Calculated properties

1. W4MoS7Se3 (space group Cm): r²SCAN+rVV10+SOC theoretical bandgap energy 1.00 eV
2. ZnSc₂Ni (space group P4/mmm, no. 123): vdW-DF-C09 theoretical bandgap energy 0.00 eV